According to DFT (PBEsol), a sulfur atom occupying a chlorine lattice site in LiCl (lithium chloride) (Immm) (under +1.6% of biaxial strain in the (110) plane, 1 in 16) has a net spin magnetic moment per cell of 1 μ_B and a largest on-site spin moment of 0.522 μ_B.
At the r²SCAN+D3(BJ) level, a neutral hydrogen interstitial defect in GaAl2PAs2 (Pm) (24-atom cell) (remark: doubtful) shows a net spin magnetic moment per cell of 0.417 μ_B and a largest on-site spin moment of 0.066 μ_B.